1. Ta$_{2}$I$_{10}$ (solid), hypothetical P$\bar{1}$ molecular crystal with the packing of its Nb counterpart, primitive cell with Z = 1: rev-vdW-DF2 average Ta-I bond distance 2.767 Å, shortest intermolecular I···I distance 3.93 Å